DFT results

At the LDA level, cubic perovskite CaHfO3 (Pm-3m) (at 6 GPa) (remark: doubtful) shows a directional harmonic mean hole mass ⟨1/mh*⟩⁻¹ of 1.182 m_e.
At the MACE-MPA-0 (machine-learned potential) level, ordered In0.5Al1.5O3 (R-3) shows a volume of 9.8 A^3/atom.